cubic BAs (space group F-43m), Na on B's site, charge -2, Na relaxed off the site, like an interstitial beside a vacancy
functional: GGA-PBEsol
remark: from a small supercell, whose images affect the defect strongly; rough, as a distortion around the defect is nearly unstable
on-site force constant of Na along the softest direction: 5.6 eV/Å²
on-site IFC of Na (intermediate axis): 13.7 eV/Å²
maximum principal value of the onsite force-constant tensor Φ_ii of the sodium atom: 13.7 eV/Å²